Calculated properties

r2SCAN+rVV10 gives (SF3)(BF4) (P31c) an E_form of -2.37 eV atom⁻¹. In experiments on (SF3)(BF4) (phase not stated), the formation enthalpy is -2025 kJ/mol (298 K).